Simulation summary

We ran HSE06 hybrid DFT on C<sub>5</sub>H<sub>6</sub>O<sub>4</sub>S<sub>3</sub> in #15 and found that its computed minimum direct band gap is 3.37 eV and its computed band gap with SOC is 3.23 eV.

We ran HSE06 hybrid DFT on C<sub>5</sub>H<sub>3</sub>CoN<sub>8</sub>NaO<sub>2</sub> in #15 and found that its computed minimum direct band gap is 3.16 eV.

When Pb2CdUS6 in R3 is calculated with HSE06 hybrid DFT, the computed minimum direct band gap is 1.99 eV, the computed band gap with SOC is 1.71 eV and the computed minimum vertical band gap in the presence of SOC is 1.72 eV.

We ran HSE06 hybrid DFT on Rb₂AgCdF₆ in I4/mmm and found that its computed minimum direct band gap is 2.46 eV.

We ran HSE06 hybrid DFT on (NH<sub>4</sub>)<sub>2</sub>Ge<sub>7</sub>O<sub>15</sub> in #15 and found that its computed minimum direct band gap is 4.89 eV and its computed band gap with SOC is 4.89 eV.

We ran HSE06 hybrid DFT on CaScGaS4 in Imma and found that its computed minimum direct band gap is 1.05 eV and its computed band gap with SOC is 1.05 eV.

When TlMgMnCl<sub>5</sub> in #15 is calculated with r²SCAN+U+rVV10, the computed minimum direct band gap is 4.60 eV and the computed band gap with SOC is 4.31 eV.

We ran HSE06 hybrid DFT on Na<sub>2</sub>ErSbS<sub>4</sub> in #10 (remark: 4f levels left out) and found that its computed minimum direct band gap is 2.28 eV, its computed band gap with SOC is 2.06 eV and its computed minimum vertical band gap in the presence of SOC is 2.23 eV.

When Ba<sub>2</sub>MgF<sub>6</sub> in #139 is calculated with GW (G0W0 from r²SCAN), the computed minimum direct band gap is 11.05 eV, the spectral weight of the quasiparticle peak at the VBM is 0.80, the Z factor at the conduction band edge is 0.88, the computed band gap with SOC is 10.99 eV and the computed minimum vertical band gap in the presence of SOC is 11.01 eV.

We ran GW (G0W0 from r²SCAN) on SrTa<sub>2</sub>V<sub>2</sub>O<sub>11</sub> in #8 and found that its computed minimum direct band gap is 4.76 eV, its spectral weight of the quasiparticle peak at the VBM is 0.74, its Z factor at the conduction band edge is 0.77, its computed band gap with SOC is 4.69 eV and its computed minimum vertical band gap in the presence of SOC is 4.69 eV.

We ran r2SCAN meta-GGA on MnTiS<sub>3</sub> in #148 and found that its computed minimum direct band gap is 0.77 eV.

We ran HSE06 hybrid DFT on PbNiF<sub>6</sub> in #148 and found that its computed minimum direct band gap is 3.13 eV and its computed band gap with SOC is 3.12 eV.

When C<sub>10</sub>H<sub>21</sub>NO<sub>7</sub> in #4 is calculated with HSE06 hybrid DFT, the computed minimum direct band gap is 6.66 eV and the computed band gap with SOC is 6.51 eV.

We ran HSE06 hybrid DFT on Li<sub>3</sub>NpV<sub>2</sub>Se<sub>6</sub> in #2 and found that its computed minimum direct band gap is 1.34 eV.

We ran r2SCAN meta-GGA on La(OH)2F in P21/m and found that its computed minimum direct band gap is 5.11 eV.

When Fr<sub>2</sub>RbAmF<sub>6</sub> in #166 is calculated with HSE06 hybrid DFT, the computed minimum direct band gap is 3.75 eV.

When Li<sub>3</sub>NiAl<sub>2</sub>O<sub>6</sub> in #2 is calculated with HSE06 hybrid DFT, the computed minimum direct band gap is 2.71 eV.

When SrRh<sub>2</sub>P<sub>2</sub> in #154 is calculated with HSE06 hybrid DFT, the computed minimum direct band gap is 0.60 eV, the computed band gap with SOC is 0.41 eV and the computed minimum vertical band gap in the presence of SOC is 0.56 eV.

We ran HSE06 hybrid DFT on NpV<sub>2</sub>PoO<sub>8</sub> in #44 and found that its computed minimum direct band gap is 0.52 eV.

We ran HSE06 hybrid DFT on Li<sub>2</sub>DyIO<sub>6</sub> in #148 (remark: 4f levels left out) and found that its computed minimum direct band gap is 5.11 eV, its computed band gap with SOC is 4.90 eV and its computed minimum vertical band gap in the presence of SOC is 5.11 eV.

We ran HSE06 hybrid DFT on RaSeF in #12 and found that its computed minimum direct band gap is 2.90 eV, its computed band gap with SOC is 2.71 eV and its computed minimum vertical band gap in the presence of SOC is 2.87 eV.

When KCoZrS<sub>3</sub> in #63 is calculated with HSE06 hybrid DFT, the computed minimum direct band gap is 1.04 eV.

We ran HSE06 hybrid DFT on GdCoH<sub>3</sub> in #63 and found that its computed minimum direct band gap is 0.82 eV.

When Hf<sub>2</sub>ZrSe<sub>6</sub> in #12 is calculated with HSE06 hybrid DFT, the computed minimum direct band gap is 1.09 eV, the computed band gap with SOC is 0.77 eV and the computed minimum vertical band gap in the presence of SOC is 0.90 eV.